optB88-vdW//r2SCAN+rVV10 run on bare W(110), reaction [C3H5O]* + Hf(NMe2)4 → NMe2* + [C3H5O]Hf(NMe2)3* (Hf(NMe2)4 = tetrakis(dimethylamido)hafnium) at a full inhibitor layer of acetone (bound by acetone → C3H5O* + ½ H2; 4.7 per nm²), less one molecule per cell,, 1.48 nm² cell (remark: not checked against measurements) finished: final-state energy with products adsorbed, relative to reactants at infinite separation = -0.27 eV
r2SCAN+rVV10 run on amorphous SiO2 with 4.1 OH per nm², reaction CCTBA → Co2(CO)5(C6H10)* + CO (CCTBA = dicobalt hexacarbonyl tert-butylacetylene) at a full inhibitor layer of (dimethylamino)trimethylsilane (bound by SiMe3(NMe2) + H* → SiC3H9* + C2H7N; 2.8 per nm²), less one molecule per cell,, 1.45 nm² cell (remark: not checked against measurements; one patch of a glass that a learned potential made; the slab has a lower form) finished: final-state energy with products adsorbed, relative to reactants at infinite separation = 0.62 eV, E(separated products) − E(separated reactants) = 0.74 eV
rev-vdW-DF2//r2SCAN+rVV10 run on amorphous HfO2 with 6.7 OH per nm², reaction MoCl5 → MoCl4* + Cl* at a full inhibitor layer of bis(dimethylamino)dimethylsilane (bound by SiMe2(NMe2)2 + H* → SiC4H12N* + C2H7N; 1.7 per nm²), less one molecule per cell,, 1.19 nm² cell (remark: not checked against measurements; in the adsorbed product the ligand only bridges to the surface; one patch of a glass that a learned potential made) finished: final-state energy with products adsorbed, relative to reactants at infinite separation = -1.80 eV
r2SCAN+rVV10 run on clean (110)-oriented RuO2 surface, reaction Hf(NMe2)4 → Hf(NMe2)3* + NMe2* (Hf(NMe2)4 = tetrakis(dimethylamido)hafnium), 1.18 nm² cell (remark: not checked against measurements; r2SCAN+rVV10's magnetism here may be an artefact) finished: ΔE_rxn (separated reactants → adsorbed products, surface annealed) = -6.48 eV
rev-vdW-DF2//r2SCAN+rVV10 run on amorphous Ta2O5 (4.7 OH/nm²) after O-H* + RuCp2 → O-Ru(C5H5)* + CpH, reaction Ru(C5H5)* + H2 → RuH* + CpH, 1.27 nm² cell (remark: not checked against measurements; one patch of a glass that a learned potential made; the reference surface relaxed to a lower form; the slab has a lower form) finished: E(separated products) − E(separated reactants) = 2.49 eV
rev-vdW-DF2//r2SCAN+rVV10 run on amorphous MoO3 with 4.1 OH per nm² (a model of molybdenum's native oxide), reaction Hf(MeCp)2Me2 → Hf(MeCp)2Me* + Me* (Hf(MeCp)2Me2 = dimethylbis(methylcyclopentadienyl)hafnium), 1.46 nm² cell (remark: not checked against measurements; one patch of a glass that a learned potential made) finished: final-state energy with products adsorbed, relative to reactants at infinite separation = -1.60 eV
optB88-vdW//r2SCAN+rVV10 run on clean copper (111) surface, reaction [C6H6N]* + Si(NCO)4 → NCO* + [C6H6N]Si(NCO)3 at a full inhibitor layer of aniline (bound by aniline → C6H6N* + ½ H2; 5.4 per nm²), 1.48 nm² cell (remark: not checked against measurements; a surface atom is drawn up, over an unknown barrier) finished: final-state energy with products adsorbed, relative to reactants at infinite separation = 0.32 eV
rev-vdW-DF2//r2SCAN+rVV10 run on clean (100)-oriented TiN surface, reaction [C2H5S]* + Ru(EtCp)2 → EtCp* + [C2H5S]Ru(EtCp) (Ru(EtCp)2 = bis(ethylcyclopentadienyl)ruthenium) at a full inhibitor layer of ethanethiol (bound by EtSH → C2H5S* + ½ H2; 5.0 per nm²), 1.78 nm² cell (remark: not checked against measurements; other bonds change too) finished: E(separated products) − E(separated reactants) = 3.62 eV
rev-vdW-DF2//r2SCAN+rVV10 run on bare Mo(110), reaction MoO2Cl2 → MoO2Cl2* (between the inhibitors) at a full inhibitor layer of pyridine (bound by pyridine → C5H4N* + ½ H2; 4.6 per nm²), 1.54 nm² cell (remark: not checked against measurements; the inhibitors move aside, over an unknown barrier) finished: final-state energy with products adsorbed, relative to reactants at infinite separation = -2.80 eV
r2SCAN+rVV10 run on clean ruthenium (0001) surface, reaction Ru(EtCp)2 → C14H17Ru* + H* (by C-H scission; Ru(EtCp)2 = bis(ethylcyclopentadienyl)ruthenium) at a full inhibitor layer of imidazole (bound by imidazole → C3H3N2* + ½ H2; 4.4 per nm²), 1.57 nm² cell (remark: not checked against measurements; the inhibitors move aside, over an unknown barrier) finished: final-state energy with products adsorbed, relative to reactants at infinite separation = 0.99 eV
r2SCAN+rVV10 run on bare TaN(100) (cubic, distorted), reaction MoO2(acac)2 → C10H13MoO6* + H* (by C-H scission, on the surface's metal atoms; MoO2(acac)2 = bis(acetylacetonato)dioxomolybdenum), 1.54 nm² cell (remark: not checked against measurements; a structure isn't fully relaxed; its electronic state is in doubt; other bonds change too; the ideal slab's distortion is peculiar to this cell) finished: final-state energy with products adsorbed, relative to reactants at infinite separation = -8.09 eV